| formula | symmetry | case | functional | share of Ge s at the bottom of a free layer's empty states [%] | share of Ge p at the bottom of a free layer's empty states [%] | share of Sb s at the bottom of a free layer's empty states [%] | share of Sb p at the bottom of a free layer's empty states [%] | share of Se s at the bottom of a free layer's empty states [%] | share of Se p at the bottom of a free layer's empty states [%] |
|---|---|---|---|---|---|---|---|---|---|
| Ge3Sb16Se30 | P3m1 | orbitals: Ge Sb Se | r2SCAN+rVV10 | 6 | 2 | 2 | 52 | 14 | 21 |